* (0001)-oriented wurtzite Al0.67Sc0.33N between short-circuited titanium-terminated TiN(111) electrodes, d = 8 cation planes, chain-ordered alloy, rock-salt TiN strained to the film, ideal abrupt interfaces, one domain, Mo for the metal of the first electrode plane at the top interface, polarized toward the top interface: r²SCAN+rVV10 (remark: not checked against measurements; the electrode is strained by up to 5.6%) change of the top interface's conduction-band barrier relative to the unmodified interface -0.09 eV